Computed values

r2SCAN gives Ag2SeI4 (I4/m) a lowest optical phonon at the zone centre (negative if imaginary) of 32.78 cm⁻¹, a mean electronic relative permittivity of 6.317 and a long-wavelength refractive index (mean over directions) of 2.513.

vdW-DF-C09 predicts that Ag2CdZrS4 (I-42m) has a lowest optical phonon at the zone centre (negative if imaginary) of 17.11 cm⁻¹.

r2SCAN predicts that CsSnH (No. 40) has a hole mass (harmonic mean over directions) of 1.927 m_e, a shear modulus (Hill average) of 5.74 GPa, a Young's modulus (Hill average) of 14.99 GPa, a Poisson's ratio (Hill average) of 0.305 and a longitudinal speed of sound in a polycrystal of 2.246 km/s.

r2SCAN predicts that Ti2Pd2InGa (No. 187) has a lattice constant a of 4.534 Å, a lattice constant c of 5.460 Å, a density of 8.423 g/cm³ and a mean distance to the nearest neighbour of 2.631 Å.

PBEsol predicts that Ba3SiSe5 (No. 140) (remark: without LO-TO splitting) has a highest zone-center phonon frequency of 435 cm-1.

HSE06 predicts that Sn2PbGeSe2Te2 (Pm) (+1.6% biaxial strain in the (001) plane) has a calculated smallest direct gap of 0.802 eV.

PBEsol predicts that Ca2Pd2Zn (No. 71) has a volume of 21 Å³/atom.

WC gives CdZn5S4Se2 (No. 156) (at 0.5 GPa) a volume of 21 Å³/atom.